Calculated properties

Compound  Symmetry  System  Theory  Remark  Result
Li<sub>7</sub>Sn<sub>2</sub>  Cmmm  r2SCAN structure, axes c < a < b  LAK  -  Sharvin conductance per unit area through the (001) plane 0.218 ×10¹⁵ S/m²; Sharvin conductance per unit area through the (100) plane 0.147 ×10¹⁵ S/m²; Sharvin conductance per unit area through the (010) plane 0.0810 ×10¹⁵ S/m²; Sharvin conductance per unit area through the (110) plane 0.131 ×10¹⁵ S/m²; Sharvin conductance per unit area through the (101) plane 0.214 ×10¹⁵ S/m²; Sharvin conductance per unit area through the (011) plane 0.213 ×10¹⁵ S/m²
clean Si(001)-(2×1) with a subsurface C atom under the reaction site  -  reaction AsH3(g) → AsH2* + H* (dissociative adsorption) at the two atoms of one dimer (bare Si and bare Si), 2.36 nm² cell  rev-vdW-DF2//r2SCAN+rVV10  not checked against measurements  energy of adsorption before reaction, with negative values for bound states -0.70 eV; reaction energy from separated reactants to product -2.45 eV
bixbyite In2O3  Ia-3  interstitial O, net spin 1 μB at charge -1 and 0 μB at charge -2  r²SCAN  one charge is never the lowest (negative U); such barriers missed their lab check, and real ones can be far lower  classical electron capture barrier at charge -1 from the configuration coordinate diagram 0.16 eV; Marcus barrier height for electron trapping at the defect with charge -1 0.14 eV
Al/Ta-substituted TiO<sub>2</sub> with the α-PbO<sub>2</sub> crystal structure (4 Ti-site Al and 4 Ti-site Ta per 8 f.u.)  -  lowest arrangement found, stress-free  r2SCAN+rVV10  this method missed its lab check; these methods wrongly put other TiO2 phases below rutile; the α-PbO2-type cell's phonons weren't tested  E<sub>rel</sub> (rutile reference) -94.4 meV per formula unit
(110) surface of MgF<sub>2</sub>  -  reaction Mg(TMEDA)* + 2 F* → Mg vacancy + MgF2(TMEDA)(g) (TMEDA = tetramethylethylenediamine) at a top Mg atom (originally bonded to 5 F), 1.58 nm² cell  HSE06-D3(BJ)//r2SCAN+rVV10  not checked against measurements  energy required for desorption of the etch product 5.89 eV
the reaction SiFI2* → SiI2* + F* on Si-terminated CoSi2(111)  -  -  rev-vdW-DF2  not checked against measurements  surface reaction energy ΔE, each adsorbate in its own cell 0.18 eV
beta-Ga2O3  C2/m  Al on Ga's site next to interstitial H, charge +1, on the Ga site with 6 O at 1.94 to 2.08 Å, atom: O with 1 H at 0.98 Å and 3 Ga at 1.94 to 2.14 Å, 1.0 Å from the defect  HSE06 ΔSCF on r2SCAN geometries  such values missed their lab check  O 1s binding energy shift with respect to the corresponding site in the pristine bulk 2.69 eV; O 1s core-level binding energy shift relative to the average over O sites in the perfect crystal 2.46 eV
otherwise hydrogen-covered (110) surface of silicon  -  reaction GeH3SiH3(g) → GeH2SiH3* + H* (dissociative adsorption) at two bonded surface atoms (bare Si and bare Si), 1.25 nm² cell  transition-state theory on HSE06-D3(BJ)//r2SCAN+rVV10 with a ωB97M-V cluster correction  r2SCAN+rVV10 missed its lab check on barriers  log10 of the barrier-crossing rate in s⁻¹ per vacant site from the gas phase at 400 °C and 1 Torr 1.9; log10 of the barrier-crossing rate in s⁻¹ per vacant site from the gas phase at 600 °C and 1 Torr 1.8; log10 of the barrier-crossing rate in s⁻¹ per vacant site from the gas phase at 800 °C and 1 Torr 1.8; log10 of the barrier-crossing rate in s⁻¹ per vacant site from the gas phase at 1000 °C and 1 Torr 1.8; base-10 log of the elementary-step rate constant, in s⁻¹, from the adsorbed initial state at 400 °C 9.2; base-10 log of the elementary-step rate constant, in s⁻¹, from the adsorbed initial state at 600 °C 10.0